Bi2Te3-type indium(III) telluride, Sn substitutional on In (Sn_In), 1/14 substitution
functional: HISS
density of states within about 0.4 eV of the Fermi energy: 0.205 states/eV per atom

hexagonal Ti₂Nb₃CN₄ (space group P6̄m2, #187), neutral missing Ti atom (v_Ti), cell size N_atoms = 40
functional: DFT (PBEsol)
density of states within about 0.4 eV of the Fermi energy: 0.356 states/eV per atom

rhombohedral Ti₂Zr₂MoC₅ (space group R3m, #160), Hf substitutional on Zr (Hf_Zr) (site 1 of 2), 1/8 substitution
functional: hybrid DFT (HSE06)
density of states within about 0.4 eV of the Fermi energy: 0.179 states/eV per atom

trigonal Sc₃Pt₂Ag₃ (space group P31m, #157)
functional: DFT (PBEsol)
density of states within about 0.4 eV of the Fermi energy: 0.587 states/eV per atom

Ti10Ge3Si3 (space group P-62m), Ni substituting for Si, 1 in 6
functional: DFT (r2SCAN)
density of states within about 0.4 eV of the Fermi energy: 0.721 states/eV per atom

Sc4Ru3Pd (space group P4/mmm), neutral Ru vacancy (site 2 of 3), 32-atom cell
functional: DFT (PBEsol)
density of states within about 0.4 eV of the Fermi energy: 0.497 states/eV per atom

rhombohedral TiTaCN (space group R3m, #160), B substitutional on C (B_C), 1/7 substitution
functional: DFT (PBEsol)
density of states within about 0.4 eV of the Fermi energy: 0.323 states/eV per atom

tetragonal MgY₂Sn₉ (space group P4/mmm, #123)
functional: hybrid DFT (HSE06)
density of states within about 0.4 eV of the Fermi energy: 0.423 states/eV per atom